At the TASK level, neutral V(Mn) in Ca₂MnO₄ in Cmce (supercell of 28 atoms) (remark: not the ground state) shows a net spin magnetisation per cell of 9 μ_B and a maximum site-projected spin moment of 2.947 μ_B.
According to DFT (PBEsol), Sc₃RuGa₂Al₃ in P6̄2m has a cell volume per atom of 17.3 Å³ per atom.
At the DFT (PBEsol) level, Ba₂AuO₂Br in R3̄m shows a C33 of 65.09 GPa, a C44 of 12.05 GPa, a VRH Poisson's ratio of 0.361, a polycrystalline longitudinal sound velocity of 3.221 km/s, a polycrystalline shear wave velocity of 1.503 km/s and a Debye characteristic temperature from elastic data of 169.7 K.
At the HSE06 hybrid DFT level, a neutral Nb vacancy (site 2 of 7) in TaNb7As2P6 in Cm (32-atom cell, from the pure elements) (remark: doubtful: it includes the strain energy of another functional's geometry) shows an E_f of 5.00 eV.
At the HSE06 hybrid DFT level, the Fe₂Pd₈Al (100) surface in C2/m (19.8 Å thick layer) shows a magnetic moment of 0.76 μB/atom.
According to MS0, neutral Ga(Sb) (site 6 of 6) in Ga₂Al₂AsSb₃ in Cm (48 atoms per supercell, pure elements as reference) (remark: doubtful: it includes the strain energy of another functional's geometry) has an E_f of 2.14 eV.
At the optB88-vdW level, a sheet of WMo₄S₁₀ in Cm (2-layer stack) shows a directional harmonic mean hole mass ⟨1/mh*⟩⁻¹ of 0.991 m_0.
At the r2SCAN+SOC level, neutral Heᵢ in Sr₂AuAg₃Al₄ in P4̄m2 (supercell of 30 atoms) shows a mean density of states in a window of roughly ±0.4 eV centred on EF of 0.429 states/eV per atom.
At the r2SCAN meta-GGA level, the TaMo₂CN₂ (112̄0) surface in P6̄m2 (8.7 Å thick layer) shows a surface energy σ of 3.05 J m-2.
At the rev-vdW-DF2 level, Ca₂ZnNBi in P2₁/m (remark: doubtful: it includes the strain energy of another functional's geometry) shows a heat of formation of -0.77 eV per atom.
According to DFT (PBEsol), the (11-20) surface of RbLiRhF6 in P312 (10.5 Å film) has a magnetic moment of 0.11 μB/atom.
According to WC, InAsO₄ in I4₁/amd (remark: doubtful: it includes the strain energy of another functional's geometry) has a heat of formation of -1.23 eV per atom. In experiments on InAsO4 (phase not stated), the formation enthalpy is -233.8 kcal/mol (298 K).
At the HSE06 hybrid DFT level, the (10-11) surface of Sr4Pt2Au in R-3m (8.8 Å film) shows a calculated Eg of 0.00 eV.
At the HSE06 hybrid DFT level, the ZrIrCu (100) surface in Cmcm (8.4 Å thick layer) shows a calculated Eg of 0.00 eV.
At the HISS level, the (001) surface of Au5Ag6Ga in Immm (11.9 Å film) shows a calculated Eg of 0.00 eV.
According to DFT (PBEsol), a (100) film of AgNiO₂ (thickness ≈ 10 Å, indices referred to the ordered cell) has a vacuum work function of 5.29 eV.
According to r2SCAN meta-GGA, Co(Cu) in AuCuZn₂ in Pmmn (1 in every 8 substituted) has a ΔE_sub of 0.35 eV.
At the r2SCAN meta-GGA level, neutral Auᵢ in MgAu₅Bi in P4/mmm (28 atoms per supercell, pure elements as reference) shows an E_f of -0.20 eV.
According to DFT (PBEsol), a neutral Mn vacancy in Hf2CrMn3 in R-3m (24-atom cell) has a spin polarization near EF of 7.99 %.
According to DFT-LDA, BaPbAl₄O₈ in Pm has a directional harmonic mean hole mass ⟨1/mh*⟩⁻¹ of 1.574 m_0.
At the LAK level, cristobalite SiO₂ in P4₁2₁2 shows a strong optical absorption onset E_onset at 10 μm⁻¹ of 8.228 eV, a power reflection coefficient at 589 nm of 3.759 %, a refractive index at 589 nm of 1.481, a 589 nm extinction coefficient of 0.000, a refractive index at 193 nm of 1.602 and a 193 nm extinction coefficient of 0.001. As measured, SiO2 (P41212) has a refractive index of 1.484 (low-cristobalite, at 589 nm, 298 K, synthetic, mean index, white light, immersion).
According to HSE06 hybrid DFT, the Ti₃ZnAl (010) surface in Cmcm (10.3 Å thick layer) has a mean density of states in a window of roughly ±0.2 eV centred on EF of 1.073 states/eV per atom.
According to OFR2, CoPt₄Ni₄ in I4/mmm has a mean density of states in a window of roughly ±0.4 eV centred on EF of 1.289 states/eV per atom, a spin polarization near EF of -52.86 % and a maximum site-projected spin moment of 1.947 μ_B.
According to WC, a neutral In vacancy (next to 1 In, 2 S and 1 Se) in a sheet of In2SeS (32-atom cell) has a net spin magnetisation per cell of 0.982 μ_B and a maximum site-projected spin moment of 0.168 μ_B.